We ran HSE06 hybrid DFT on MgGeTiSnO6 (R3) (remark: doubtful: it includes the strain energy of another functional's geometry) and found that its energy of mixing from MgGeSn2O6 and MgGeTi2O6 in the R3 structure is 2.080 meV/atom.